According to r²SCAN with semicore states, a Zn atom (bonded to 4 O at 1.92 to 2.06 Å) in amorphous InGaZnO4 (cooled at 3 K/ps) (defect-free, quenched sample 5) (remark: such values missed their lab check; a learned potential made the glass) has a quadrupole coupling C_Q of ⁶⁷Zn of 25.2 MHz.